Simulation summary

r²SCAN gives Ca12Mg7 in Im-3 a volume of 35.7 Å³ per atom.
r²SCAN+rVV10 predicts that MgSiF6·2H2O in P-1 has a volume of 9.0 Å³ per atom.